Calculations on tetragonal NiGa4Al (I4/mcm, tetragonal) with GGA-PBE yield a unit-cell edge length a of 6.297 Å and a lattice parameter c of 9.784 Å.

Calculations on monoclinic CdMn2ZnTe4 (Pm, monoclinic) with GGA-PBE yield a unit-cell edge length a of 7.778 Å, a lattice constant b of 4.514 Å, a lattice parameter c of 7.847 Å, a density ρ of 5.110 g cm⁻³, a mean NN distance of 2.731 Å and a cell angle beta (conventional cell) of 109.7 deg.

With GGA-PBE, we obtain for rhombohedral AgGaO2 (R3m, rhombohedral) a unit-cell edge length a of 3.010 Å, a lattice parameter c of 18.57 Å, a density ρ of 7.162 g cm⁻³ and a mean NN distance of 2.060 Å.

Calculations on monoclinic Co3BAsO7 (Cm, monoclinic) with PBE+U yield a unit-cell edge length a of 9.929 Å, a lattice constant b of 13.20 Å, a lattice parameter c of 4.986 Å and a cell angle beta (conventional cell) of 119.5 deg.

With rev-vdW-DF2, we obtain for NbWTe4 (P-6m2) (+1% biaxial strain in the (0001) plane) a unit-cell edge length a of 3.637 Å, a lattice parameter c of 13.79 Å, a density ρ of 8.274 g cm⁻³, a mean NN distance of 2.776 Å, a min. W–1NN distance of 2.754 Å and a longest center-to-vertex distance in the W coordination polyhedron of 2.754 Å.

With r²SCAN, we obtain for orthorhombic TaNb2Ru9 (Cmmm, orthorhombic) (ε_biax = +1.6% in the (100) plane) a unit-cell edge length a of 5.418 Å, a lattice constant b of 16.70 Å, a lattice parameter c of 3.939 Å, a density ρ of 11.89 g cm⁻³, a mean NN distance of 2.707 Å and a min. Nb–1NN distance of 2.709 Å.

With GGA-PBEsol, we obtain for trigonal Cd2SSe (P3m1, trigonal) (ε_biax = +0.75% in the (11-20) plane) a unit-cell edge length a of 4.220 Å, a lattice parameter c of 27.66 Å, a density ρ of 5.273 g cm⁻³, a mean NN distance of 2.558 Å, a min. Cd–1NN distance of 2.527 Å and a longest center-to-vertex distance in the Cd coordination polyhedron of 2.644 Å.

Calculations on orthorhombic ZrTi3N4 (Cmmm, orthorhombic) (ε_biax = -0.8% in the (001) plane) with r²SCAN yield a unit-cell edge length a of 6.085 Å, a lattice constant b of 8.601 Å, a lattice parameter c of 3.087 Å, a density ρ of 5.979 g cm⁻³, a mean NN distance of 2.129 Å and a min. Ti–1NN distance of 2.097 Å.

Calculations on cubic Tm6Ni13Cu4 (Im-3m, cubic) with GGA-PBE yield a unit-cell edge length a of 8.809 Å.

Calculations on orthorhombic WMoSSe3 (Pmn21, orthorhombic) (ε_biax = -1% in the (010) plane) with PBE+D3(BJ) yield a unit-cell edge length a of 3.212 Å, a lattice constant b of 12.67 Å, a lattice parameter c of 5.558 Å, a density ρ of 8.056 g cm⁻³, a mean NN distance of 2.481 Å and a min. W–1NN distance of 2.520 Å.

Calculations on trigonal CuBiTe2 (P3m1, trigonal) with GGA-PBE yield a unit-cell edge length a of 4.440 Å, a lattice parameter c of 7.880 Å, a density ρ of 6.514 g cm⁻³ and a mean NN distance of 2.735 Å.

As measured, unstrained Co (hcp, P63/mmc) has a = 2.51, c = 4.07 Å. As measured, unstrained Co (α, hexagonal, P63/mmc) has a density of 8.9 g/cm³. Calculations on hcp Co (P63/mmc) (-3% biaxial strain in the (0001) plane) with GGA-PBE yield a unit-cell edge length a of 2.413 Å, a lattice parameter c of 4.097 Å, a density ρ of 9.471 g cm⁻³, a mean NN distance of 2.413 Å, a min. Co–1NN distance of 2.413 Å and a longest center-to-vertex distance in the Co coordination polyhedron of 2.478 Å.